MgY2Ag in P4/mmm, (110) surface, 13.0 Å film by r2SCAN+SOC → work function φ 3.5 eV
monoclinic Na2ZrSe3 in C2/m, Mg_Na center (site 1 of 3), 1 in 12 by r2SCAN → calculated widest DOS gap near the Fermi level EF 1.493 eV, calculated E_gap (HOMO-LUMO) 0.000 eV
orthorhombic MgInBi in Pnma by PET-OMat-S (machine-learned potential) → mean atomic volume 30 Å³ per atom
monoclinic MgMn2Cl6 in C2/m, neutral V_Cl center (next to 2 Mg and 1 Mn), 36-atom cell by r2SCAN+rVV10 (remark: not the ground state; doubtful: the run may have ended in a false, metastable or unconverged electronic or spin state) → net μ_spin per cell 39 Bohr magnetons
HfZrAs2S2 in C2, neutral Hf vacancy, 30-atom cell by r2SCAN → mean radial displacement of the defect's first coordination shell (positive outward) 0.016 Å, maximum host-atom displacement 0.188 Å
Ca3TaO6 in R-3, neutral Ca-on-Ta antisite (site 2 of 2), 40-atom cell by r2SCAN → mean radial displacement of the defect's first coordination shell (positive outward) 0.270 Å, maximum host-atom displacement 0.315 Å
hexagonal potassium hexafluorouranate(IV) (K2UF6) in P-62m, (10-10) surface plane, 22.7 Å film by HISS → IP 6.2 eV
NaIn2BiI6 in R3, Br substituting for I (site 1 of 2), 4.17% Br by HSE06 → lattice parameter along the a axis 8.491 Å, c-axis lattice parameter 21.48 Å, ⟨dNN⟩ (dopant site, 4-fold coordination) 3.210 Å, ΔV/V (per-atom volumes) -0.788 %